First-principles data

Task: estimate the r2SCAN+rVV10 result for Sc3AsTe3 (P6_3/m, no. 176).
Answer: theoretical band gap including spin-orbit coupling 0.00 eV

Task: estimate the r²SCAN result for HfTa2C3 (Immm).
Answer: theoretical band gap including spin-orbit coupling 0.00 eV

Task: estimate the r2SCAN+rVV10 result for Sn2Se3 (P-3m1).
Answer: theoretical band gap including spin-orbit coupling 0.00 eV

Q: What does r²SCAN give for Hf2AlN MAX phase?
A: The theoretical band gap including spin-orbit coupling is 0.00 eV.